Simulation summary

cubic LiCaSn2 (F-43m, cubic) by MACE-MPA-0 (machine-learned potential) (remark: without LO-TO splitting) => maximum zone-center phonon frequency (no LO-TO splitting) 198 cm⁻¹
rhombohedral BiSbSe2Te (R3m, rhombohedral) by PBEsol+D3 => volume 28 A^3/atom
monoclinic manganese pyrophosphate (C2/m, monoclinic), initialized in the C2 phase by GGA-PBEsol (remark: not the ground state; doubtful: it includes the strain energy of another functional's geometry) => formation energy from the elements -2.0 eV/atom
orthorhombic tin monoxide (Pmn21, orthorhombic), biaxially strained by -3% in the (010) plane, cell otherwise fixed by LDA => mh* (harmonic average over directions) 0.811 m₀, E_strained − E_unstrained 10.06 meV/atom, average in-plane normal stress (+ tensile, − compressive) -3.309 GPa